DFT results

CoRh3Pt2Al8 in #8 was studied in hybrid DFT (HSE06), where its theoretical bandgap equals 0.00 eV.
The (0001) face of Sc4Ir2Rh in #166 (7.3-Å-thick slab) was studied in hybrid DFT (HSE06), where its theoretical bandgap equals 0.00 eV.
The (101) face of V3Mo2Rh in #123 (5.7-Å-thick slab) was studied in HISS, where its E_vac − EF equals 3.63 eV.
A neutral missing carbon atom in GeSiC in #164 (24-atom supercell) was studied in MN12-L, where its D(E) averaged from about 0.4 eV below to about 0.4 eV above EF equals 0.144 states/eV per atom.
Within DFT (PBEsol), MgHfZn2 in #123 is found to have an atomic volume of 17.0 Å^3/atom.
Within optB88-vdW, the (100) face of CrNi4 in #87 (8.3-Å-thick slab) (remark: doubtful) is found to have an E_vac − EF of 4.41 eV.
Neutral interstitial hydrogen in MgIrP in #62 (24-atom supercell) was studied in DFT (PBEsol), where its D(E) averaged from about 0.4 eV below to about 0.4 eV above EF equals 0.340 states/eV per atom.
An arsenic-for-sulfur substitution in Cd3SSe2 in #9 (1 out of 6) was studied in DD-PBE0 (remark: doubtful), where its theoretical width of the largest electronic gap close to EF equals 0.552 eV.
Within r2SCAN+rVV10, the (010) face of PbSnSTe in #8 (4.3-Å-thick slab) is found to have a valence band maximum below the vacuum level of 4.90 eV.
Within HSE06+D3(BJ), an antimony-for-tellurium substitution in ZrNbSe2Te2 in #10 (1 out of 8) (remark: doubtful: the cells may differ in a second way, such as a distortion that only some of them made, so their differences needn't come from the stated change) is found to have a substitution energy E_sub of 1.04 eV.
A rhodium-for-titanium substitution in AlB2-type TiB2 (1 out of 8) was studied in DFT (r2SCAN), where its D(E) averaged from about 0.4 eV below to about 0.4 eV above EF equals 0.219 states/eV per atom.
Within DFT (PBEsol), a neutral niobium antisite on the tellurium site in LiNbTe2 in #194 (32-atom supercell) is found to have an average displacement of first-nearest-neighbor atoms away from the defect site of 0.053 Å and a maximum host-atom displacement of 0.184 Å.
Within HSE12s, LaScSe2 in #166 is found to have a theoretical bandgap of 0.00 eV.
The (100) face of TiMo2Ga2 in #127 (10.0-Å-thick slab) was studied in hybrid DFT (HSE06), where its E_vac − EF equals 4.18 eV.
Within MS-B86bl, RhCoZnSn in #216 (remark: doubtful: it includes the strain energy of another functional's geometry) is found to have a formation energy of -0.27 eV atom⁻¹.
The (10-10) face of LaCu3Ge2 in #194 (10.6-Å-thick slab) was studied in DFT (LDA), where its E_vac − EF equals 4.49 eV.
The (101) surface of alpha-cristobalite SiO2 in P41212 (4.1 Å film) was studied in WC, where its electron affinity χ equals 2.28 eV. In the lab, SiO2 (amorphous) shows an electron affinity of 0.9 eV (298 K).
Within PBEsol+DMFT, Ta2WMn in #225 is found to have a largest paramagnetic-state d-shell local moment at long times of 0.274 Bohr magnetons, a maximum equal-time d-shell moment of 1.977 Bohr magnetons and a quasi-particle mass in units of the bare band mass of 1.211.
Within r2SCAN+SOC, the (11-20) face of CaPdAgZn in #160 (4.4-Å-thick slab) is found to have a D(E) averaged from about 0.2 eV below to about 0.2 eV above EF of 0.367 states/eV per atom.
Within DFT (PBEsol), Cu2ZnSnSeSTe2 in #8 is found to have an atomic volume of 24.4 Å^3/atom.
orthorhombic LaScO3 in Pnma was studied in DFT (r2SCAN) (remark: doubtful: it includes the strain energy of another functional's geometry), where its formation energy equals -3.88 eV atom⁻¹.
The (100) face of Sc5Co in #12 (15.2-Å-thick slab) was studied in PET-OMat-S (machine-learned potential), where its surface energy γ equals 0.83 J/m².
Within DFT (r2SCAN), a hafnium-for-vanadium substitution in corundum-type V2O3 (1 out of 16) is found to have a D(E) averaged from about 0.4 eV below to about 0.4 eV above EF of 0.436 states/eV per atom, a spin polarization near the Fermi level of 99.43 %, a total magnetic moment per cell of 31 Bohr magnetons and a maximum site-projected spin moment of 1.721 Bohr magnetons.
Within r2SCAN+rVV10, the (100) face of tetragonal antiperovskite Cr3NAs (7.9-Å-thick slab) (remark: doubtful: the cells may be in different spin or electronic states, so their differences needn't come from the stated change) is found to have an E_vac − EF of 3.35 eV.